| Formula | Symmetry | Functional | Result |
|---|---|---|---|
| Mn2Fe(PO4)3 | C2/c | r2SCAN+U | O 2p orbital occupancy per atom 5.1; band center ε_2p − E_VBM of occupied O states -3.88 eV |
| CsGdPo2 | R-3m | r2SCAN+rVV10 | Cs 5p orbital occupancy per atom 6.0; band center ε_5p − E_VBM of occupied Cs states -9.00 eV; Gd 5d orbital occupancy per atom 1.8; band center ε_5d − E_VBM of occupied Gd states -2.07 eV; Gd 4f orbital occupancy per atom 7.1; band center ε_4f − E_VBM of occupied Gd states -5.41 eV |